- monoclinic FeNb$_{2}$P in P2$_{1}$/m: r2SCAN ΔE$_{f}$ -0.58 eV per atom
- hexagonal Zr$_{2}$Sc in P6/mmm: r2SCAN ΔE$_{f}$ 0.00 eV per atom
- orthorhombic IrRuMg$_{4}$La$_{2}$ in Amm2: r2SCAN ΔE$_{f}$ -0.34 eV per atom
- tetragonal PdCo$_{2}$Zr$_{2}$Hf$_{5}$ in P4/mbm: r2SCAN ΔE$_{f}$ -0.29 eV per atom
- Rb4CaCe3S8 in R-3m: r²SCAN+rVV10 ΔE$_{f}$ -2.07 eV per atom
- monoclinic GaY$_{3}$S in P2$_{1}$/m: r²SCAN+rVV10 ΔE$_{f}$ -1.20 eV per atom
- rhombohedral Sc$_{2}$PTe$_{2}$ in R-3m: r²SCAN+rVV10 ΔE$_{f}$ -1.29 eV per atom
- GdYO3 in Pnma: r2SCAN ΔE$_{f}$ -3.72 eV per atom
- Mg(H2SO4)2(HSO4)2 in P21/c: r²SCAN+rVV10 ΔE$_{f}$ -1.46 eV per atom
- AgScSnSe3 in Pnma: r²SCAN+rVV10 ΔE$_{f}$ -0.94 eV per atom
- rhombohedral PbAg$_{6}$F$_{12}$ in R-3: r2SCAN ΔE$_{f}$ -1.48 eV per atom
- tetragonal GaPt$_{2}$LaSi in P4/nmm: r2SCAN ΔE$_{f}$ -1.12 eV per atom
- rhombohedral AuAgPt$_{2}$Sc$_{4}$ in R-3m: r2SCAN ΔE$_{f}$ -0.95 eV per atom
- ScZrPd2 in P4/mmm: r2SCAN ΔE$_{f}$ -0.74 eV per atom
- tetragonal BiYS in P4/nmm: r²SCAN+rVV10 ΔE$_{f}$ -1.48 eV per atom
- triclinic Nb$_{4}$CuLi$_{3}$O$_{12}$ in P1: r2SCAN ΔE$_{f}$ -2.62 eV per atom